CdZn5O6 [P3m1, no. 156], P dopant on an O site (site 4 of 6), 1 in 18 by GGA-PBE -> net spin magnetisation per cell 0.995 Bohr magnetons, maximum atom-resolved spin moment 0.252 Bohr magnetons
Mo4SSe7 [P3m1], neutral Se-on-Mo antisite (site 4 of 4), 36-atom cell by DFT-LDA (remark: doubtful) -> net spin magnetisation per cell 0.132 Bohr magnetons, maximum atom-resolved spin moment 0.035 Bohr magnetons
Pt3SSe5, P dopant on a S site in a sheet, 1 in 4 by GGA-PBEsol -> net spin magnetisation per cell 1 Bohr magnetons, maximum atom-resolved spin moment 0.188 Bohr magnetons
LaYGeO5 [Pc, no. 7], neutral Ge vacancy defect (site 1 of 2), 32-atom cell by GGA-PBE -> net spin magnetisation per cell 2 Bohr magnetons, maximum atom-resolved spin moment 0.618 Bohr magnetons
HfSiC2 [R3m], neutral Hf vacancy, 28-atom cell by DFT-LDA -> net spin magnetisation per cell 2 Bohr magnetons, maximum atom-resolved spin moment 0.378 Bohr magnetons
Na4FeO4 [P-1], Mg substituting for Na (site 3 of 4), 6.25% Mg by mBJ -> net spin magnetisation per cell 17 Bohr magnetons, maximum atom-resolved spin moment 3.992 Bohr magnetons
CaF2 [Fm-3m], neutral F interstitial, 24-atom cell by PBE+rVV10L -> net spin magnetisation per cell 1 Bohr magnetons, maximum atom-resolved spin moment 0.417 Bohr magnetons
LiNbO2 [Cmcm, no. 63], N dopant on an O site, under -1% of biaxial strain in the (11-20) plane, 25% N by GGA-PBE (remark: doubtful) -> net spin magnetisation per cell 0.157 Bohr magnetons, maximum atom-resolved spin moment 0.090 Bohr magnetons
Al4TeSeS2 [P3m1, no. 156], Si dopant on an Al site (site 3 of 4), 1 in 16 by DFT-LDA (remark: doubtful) -> net spin magnetisation per cell 0.000 Bohr magnetons, maximum atom-resolved spin moment 0.000 Bohr magnetons
MnAl2O4 spinel, neutral Mn vacancy defect, 56-atom cell by GGA-PBE (remark: doubtful: the moment doesn't fit the electron count, so bands are partly filled on this k-mesh) -> net spin magnetisation per cell 5.207 Bohr magnetons, maximum atom-resolved spin moment 3.744 Bohr magnetons
C [C2/m], neutral C vacancy (site 1 of 2), 36-atom cell by rev-vdW-DF2 (remark: doubtful: the moment doesn't fit the electron count, so bands are partly filled on this k-mesh) -> net spin magnetisation per cell 0.947 Bohr magnetons, maximum atom-resolved spin moment 0.143 Bohr magnetons
K2PtCl4 [P4/mmm, no. 123], neutral K vacancy defect, 28-atom cell by GGA-PBEsol -> net spin magnetisation per cell 0.999 Bohr magnetons, maximum atom-resolved spin moment 0.147 Bohr magnetons
K4ZnAs2 [R-3m, no. 166], neutral K vacancy defect (9-fold site), 28-atom cell by r²SCAN -> net spin magnetisation per cell 1 Bohr magnetons, maximum atom-resolved spin moment 0.064 Bohr magnetons
HgSnCO [R3m, no. 160], neutral Hg vacancy defect, 64-atom cell by GGA-PBEsol (remark: doubtful: the moment doesn't fit the electron count, so bands are partly filled on this k-mesh) -> net spin magnetisation per cell 1.1 Bohr magnetons, maximum atom-resolved spin moment 0.819 Bohr magnetons
GaAlNP [P3m1, no. 156], Pb dopant on a Ga site (next to 4 N), 25% Pb by GGA-PBEsol (remark: doubtful: the moment doesn't fit the electron count, so bands are partly filled on this k-mesh) -> net spin magnetisation per cell 0.501 Bohr magnetons, maximum atom-resolved spin moment 0.185 Bohr magnetons
Li3LaCSe [Cm], As substituting for Se, 1 in 4 by GGA-PBE (remark: doubtful) -> net spin magnetisation per cell 0.199 Bohr magnetons, maximum atom-resolved spin moment 0.063 Bohr magnetons